Computed values

1. (11-20)-oriented CoCu surface [P-6m2, no. 187], slab thickness = 7.5 Å: PBEsol D(E) averaged from about 0.2 eV below to about 0.2 eV above EF 1.138 states/eV per atom, spin polarization near EF -74.05 %, maximum atom-resolved spin moment 1.868 μ_B
2. MnO, (001) film, about 11 Å thick: PW91 (remark: not the ground state) D(E) averaged from about 0.2 eV below to about 0.2 eV above EF 0.311 states/eV per atom, spin polarization near EF 29.54 %, maximum atom-resolved spin moment 4.537 μ_B
3. AlTaTe4 [P2/m, no. 10]: r²SCAN (remark: doubtful: the k-mesh, or the interpolation on it, may be too coarse) D(E) averaged from about 0.2 eV below to about 0.2 eV above EF 0.260 states/eV per atom
4. SnO2, (001)-oriented slab, ~8 Å thick, outermost Sn replaced by Nb: PBEsol D(E) averaged from about 0.2 eV below to about 0.2 eV above EF 0.276 states/eV per atom
5. (1 0 0)-oriented FeB-type TiSi surface [Pnma, no. 62], slab thickness = 12.9 Å: rVV10 D(E) averaged from about 0.2 eV below to about 0.2 eV above EF 0.555 states/eV per atom
6. (1 0 1)-oriented WPt surface [P4/mmm, no. 123], slab thickness = 11.4 Å: r²SCAN D(E) averaged from about 0.2 eV below to about 0.2 eV above EF 0.907 states/eV per atom
7. (1 0 0)-oriented FeB-type HfSi surface, slab thickness = 10.2 Å: r2SCAN+rVV10 D(E) averaged from about 0.2 eV below to about 0.2 eV above EF 0.505 states/eV per atom
8. NbSiAs [P4/nmm]: PBEsol D(E) averaged from about 0.2 eV below to about 0.2 eV above EF 0.199 states/eV per atom